Calculated properties

1. Sc4PAsBiSb [Imma]: TASK near-Fermi-level density of states (DOS, window half-width ≈ 0.4 eV) 0.144 states/eV per atom
2. ZrIr3B4 [#176]: PBEsol near-Fermi-level density of states (DOS, window half-width ≈ 0.4 eV) 0.277 states/eV per atom
3. gamma-TiAl [#123], Mo_Al center, 1 in 16: r2SCAN+rVV10 near-Fermi-level density of states (DOS, window half-width ≈ 0.4 eV) 0.797 states/eV per atom
4. CaIr2SiGe [#107]: vdW-DF-cx near-Fermi-level density of states (DOS, window half-width ≈ 0.4 eV) 0.296 states/eV per atom
5. Ti3Pd5 [#72]: HSE06 near-Fermi-level density of states (DOS, window half-width ≈ 0.4 eV) 0.469 states/eV per atom
6. TiIrRhGa [#119], neutral V_Ga center, 32-atom cell: MVS near-Fermi-level density of states (DOS, window half-width ≈ 0.4 eV) 0.340 states/eV per atom
7. Ca5Cu2Cd [#69], Al_Cd center, 1 in 4: r2SCAN-L near-Fermi-level density of states (DOS, window half-width ≈ 0.4 eV) 0.693 states/eV per atom
8. SrCuZn [P-62m]: BEEF-vdW near-Fermi-level density of states (DOS, window half-width ≈ 0.4 eV) 0.591 states/eV per atom
9. CaMg2Cu2 [#139], Zn_Cu center, 1 in 10: r²SCAN near-Fermi-level density of states (DOS, window half-width ≈ 0.4 eV) 0.451 states/eV per atom
10. Hf2S [#194], Cd_Hf center, 1 in 16: PBEsol near-Fermi-level density of states (DOS, window half-width ≈ 0.4 eV) 0.405 states/eV per atom
11. TiMo3Ga2C2 [#156], Nb_Mo center (site 2 of 3), 1 in 12: PBEsol near-Fermi-level density of states (DOS, window half-width ≈ 0.4 eV) 0.494 states/eV per atom
12. RuPt4Cu2Al [#123], neutral Ru_Pt center, 32-atom cell: HSE06 near-Fermi-level density of states (DOS, window half-width ≈ 0.4 eV) 0.539 states/eV per atom
13. La2PdSi3 [#191], neutral V_Pd center, 24-atom cell: r2SCAN+SOC near-Fermi-level density of states (DOS, window half-width ≈ 0.4 eV) 0.435 states/eV per atom
14. MgLu2Ge2 [P4/mbm], Ga substituting for Ge, 1 in 12: PBEsol near-Fermi-level density of states (DOS, window half-width ≈ 0.4 eV) 0.339 states/eV per atom
15. TaCoTe2 [#14], P_Te center (5-fold site), 1 in 16: r2SCAN+D3(BJ) near-Fermi-level density of states (DOS, window half-width ≈ 0.4 eV) 0.684 states/eV per atom
16. SrPd3Si [P4/nmm]: LDA near-Fermi-level density of states (DOS, window half-width ≈ 0.4 eV) 0.407 states/eV per atom